According to LAK with a full core hole on r2SCAN geometries, an O atom (neighbours Ga at 1.83 Å (which has 4 O), Zn at 2.00 Å (4 O), Zn at 2.04 Å (4 O), In at 2.22 Å (5 O)) in a-InGaZnO (In:Ga:Zn = 2:1:1) (defect-free, melt-quenched sample 7, broadened by 1 eV, energy scale aligned to the experimental peak of ZnO) (remark: not checked against measurements; a learned potential made the glass) has a peak cross-section of the O K-edge absorption (1st of 3 peaks) of 0.83 Mb, a peak cross-section of the O K-edge absorption (2nd of 3 peaks) of 1.18 Mb and a peak cross-section of the O K-edge absorption (3rd of 3 peaks) of 0.60 Mb.

According to r2SCAN with a full core hole, an O atom (neighbours Zn at 1.98 Å (which has 4 O), In at 2.07 Å (6 O), In at 2.25 Å (6 O)) in indium zinc oxide (amorphous, 2 In per 1 Zn) (defect-free, melt-quenched sample 7, broadened by 1 eV, energy scale aligned to the experimental peak of ZnO) (remark: not checked against measurements; a learned potential made the glass) has a peak cross-section of the O K-edge absorption (1st of 3 peaks) of 0.94 Mb, a peak cross-section of the O K-edge absorption (2nd of 3 peaks) of 0.79 Mb and a peak cross-section of the O K-edge absorption (3rd of 3 peaks) of 0.81 Mb.

At the r2SCAN with a full core hole level, an O atom (neighbours In at 2.05 Å (which has 5 O), Zn at 2.09 Å (5 O), In at 2.11 Å (5 O), In at 2.45 Å (6 O)) in amorphous InGaZnO<sub>4</sub> generated with a cooling rate of 270 K/ps (defect-free, melt-quenched sample 6, broadened by 1 eV, energy scale aligned to the experimental peak of ZnO) (remark: not checked against measurements; a learned potential made the glass) shows a peak cross-section of the O K-edge absorption (1st of 3 peaks) of 0.89 Mb, a peak cross-section of the O K-edge absorption (2nd of 3 peaks) of 0.84 Mb and a peak cross-section of the O K-edge absorption (3rd of 3 peaks) of 0.76 Mb.

At the r2SCAN with half a core hole level, an O atom (of a hydroxyl; neighbours Zn at 1.99 Å (which has 4 O), In at 2.27 Å (6 O), In at 2.36 Å (6 O); H at 0.967 Å; 0.97 Å from the defect) at interstitial H (charge +1; as a hydroxyl; nearest metals Zn at 2.4 Å, In at 2.6 Å, In at 2.7 Å, Zn at 2.9 Å and Zn at 3.0 Å) in a-InGaZnO (In:Ga:Zn = 1:1:2) (broadening of 1 eV, energy axis shifted so the ZnO peak matches experiment) (remark: not checked against measurements; a learned potential made the glass) shows a peak cross-section of the O K-edge absorption (1st of 4 peaks) of 0.99 Mb, a peak cross-section of the O K-edge absorption (2nd of 4 peaks) of 0.95 Mb, a peak cross-section of the O K-edge absorption (3rd of 4 peaks) of 0.93 Mb and a peak cross-section of the O K-edge absorption (4th of 4 peaks) of 0.50 Mb.

According to LAK with a full core hole on r2SCAN geometries, an O atom (of a hydroxyl; neighbours Ga at 1.84 Å (which has 4 O), Ga at 1.89 Å (5 O); H at 1.027 Å; 1.03 Å from the defect) at interstitial H (charge +1; as a hydroxyl; nearest metals Ga at 2.3 Å, Ga at 2.5 Å, In at 2.8 Å, Ga at 2.8 Å and In at 3.3 Å) in indium gallium oxide (amorphous, 1 In per 5 Ga) (broadening of 1 eV, energy axis shifted so the ZnO peak matches experiment) (remark: not checked against measurements; a learned potential made the glass; includes a lasting rearrangement of the glass) has a peak cross-section of the O K-edge absorption (1st of 2 peaks) of 0.72 Mb and a peak cross-section of the O K-edge absorption (2nd of 2 peaks) of 1.32 Mb.

At the r2SCAN with half a core hole level, the mean spectrum of 8 random O atoms in amorphous Ga-Zn oxide (Ga:Zn = 5:1) (defect-free, quenched sample 2, 1 eV broadening, energy scale calibrated to ZnO's measured peak) (remark: not checked against measurements; a learned potential made the glass) shows a peak cross-section of the O K-edge absorption (the only peak) of 1.03 Mb.

According to r2SCAN with a full core hole, an O atom (of a hydroxyl; neighbours Ga at 1.93 Å (which has 4 O), Zn at 2.07 Å (4 O), Zn at 2.31 Å (5 O); H at 0.969 Å; 0.97 Å from the defect) at interstitial H (charge +1; as a hydroxyl; nearest metals Ga at 2.5 Å, Zn at 2.6 Å, Zn at 2.9 Å, Zn at 2.9 Å and Zn at 3.0 Å) in gallium zinc oxide (amorphous, 1 Ga per 5 Zn) (broadening of 1 eV, energy axis shifted so the ZnO peak matches experiment) (remark: not checked against measurements; a learned potential made the glass) has a peak cross-section of the O K-edge absorption (1st of 2 peaks) of 1.38 Mb and a peak cross-section of the O K-edge absorption (2nd of 2 peaks) of 0.82 Mb.

According to r2SCAN with a full core hole, an O atom (of a hydroxyl; neighbours Ga at 1.85 Å (which has 4 O), Zn at 1.97 Å (4 O); H at 0.971 Å; 0.97 Å from the defect) at interstitial H (charge +1; as a hydroxyl; nearest metals Ga at 2.4 Å, Zn at 2.6 Å, Ga at 2.7 Å, Zn at 2.9 Å and Ga at 3.1 Å) in amorphous Ga-Zn oxide (Ga:Zn = 1:1) (1 eV broadening, energy scale calibrated to ZnO's measured peak) (remark: not checked against measurements; a learned potential made the glass) has a peak cross-section of the O K-edge absorption (the only peak) of 1.54 Mb.